First-principles data

With HSE, we obtain for an O atom (bonded to 1 Si at 1.61 Å and 1 Hf at 1.95 Å with an angle of 145°; 0.7 Å into the amorphous HfO2 from the interface) in a stack of bilayer model 2 of a-HfO₂ on top of a-SiO₂ (remark: one small model of the interface) an IAO atomic charge of oxygen in the electronic ground state of -0.83 e. Calculations on an O atom (bonded to 4 Al at 1.85 to 1.97 Å; 2.2 Å from the defect's centre; 2.6 Å into the amorphous Al2O3 from the interface at the Ga face (0001) of Al0.25Ga0.75N) at an O vacancy (charge 0; 0.8 Å into the amorphous Al2O3 from the interface at the Ga face (0001) of Al0.25Ga0.75N) in a stack of Al₂O₃/Al₀.₂₅Ga₀.₇₅N(0001) with HSE (remark: one small model of the interface; the glass has partly ordered) yield an IAO atomic charge of oxygen in the electronic ground state of -0.86 e. Calculations on an O atom (bonded to 2 Si at 1.62 Å with an angle of 158°; 5.6 Å into the amorphous SiO2 from the interface) in a stack of SiO₂/Si(001) (biaxial strain: 1.5%, compressive) with HSE (remark: one small model of the interface) yield an IAO atomic charge of oxygen in the electronic ground state of -0.92 e. With HSE, we obtain for an O atom (bonded to 3 Al at 1.77 to 1.91 Å; 2.4 Å from the defect's centre; 2.8 Å into the amorphous Al2O3 from the interface at the Ga face (0001) of GaN) at an O vacancy (charge 0; 0.8 Å into the amorphous Al2O3 from the interface at the Ga face (0001) of GaN) in a stack of Al₂O₃/GaN(0001) (remark: one small model of the interface; the glass has partly ordered) an IAO atomic charge of oxygen in the electronic ground state of -0.90 e. With HSE, we obtain for an O atom (bonded to 1 Al at 1.71 Å and 2 Zn at 1.90 to 1.93 Å; 4.3 Å from the defect's centre; 0.1 Å into the amorphous Al2O3 from the interface) at an O vacancy with 2 N in place of 2 O beside it (charge 0; 1.3 Å into the amorphous Al2O3 from the interface) in a stack of amorphous Al₂O₃/amorphous InGaZn₄O₇ heterostructure (remark: one small model of the interface; includes a wider rearrangement of the stack; atoms move off their sites) an IAO atomic charge of oxygen in the electronic ground state of -1.18 e. Calculations on an O atom (bonded to 2 Si at 1.64 to 1.65 Å with an angle of 127°; 5.4 Å into the amorphous SiO2 from the interface) in a stack of SiO₂-covered 4H-SiC(1-100) with HSE (remark: one small model of the interface) yield an IAO atomic charge of oxygen in the electronic ground state of -0.93 e. With HSE, we obtain for an O atom (bonded to 2 Zr at 2.01 to 2.20 Å and 1 Hf at 2.11 Å; 3.0 Å from the defect's centre; 1.8 Å into the orthorhombic Hf0.5Zr0.5O2 from the interface) at an O vacancy (charge -1; spin moment 1 μB; 0.3 Å into the orthorhombic Hf0.5Zr0.5O2 from the interface) in a stack of o-Hf₀.₅Zr₀.₅O₂(100) on a-SiO₂ (remark: one small model of the interface; the alloy is an ordered stand-in) an IAO atomic charge of oxygen in the electronic ground state of -0.78 e. With HSE, we obtain for an O atom (bonded to 2 Si at 1.59 to 1.60 Å with an angle of 153°; 2.0 Å into the amorphous SiO2 from the interface) in a stack of ZrO₂ (monoclinic, (001) orientation) on SiO₂ (amorphous) (remark: one small model of the interface) an IAO atomic charge of oxygen in the electronic ground state of -0.93 e.